Simulation summary

| compound | space group | system | theory | result |
|---|---|---|---|---|
| MgCdZn<sub>2</sub>S<sub>4</sub> (magnesium cadmium zinc sulfide) | No. 111 | - | r2SCAN | theoretical smallest direct gap 2.589 eV |
| TiCo<sub>2</sub>P<sub>2</sub> (titanium cobalt phosphide) | No. 164 | - | MACE-MPA-0 (machine-learned potential) | bulk modulus 150 GPa |
| ordered Mg<sub>0.75</sub>Zn<sub>0.25</sub>O | No. 187 | at 6 GPa | WC | volume 11 Å³ per atom |
| Sc<sub>4</sub>CuRuAg<sub>4</sub> intermetallic | No. 65 | - | r2SCAN | bulk modulus 107 GPa |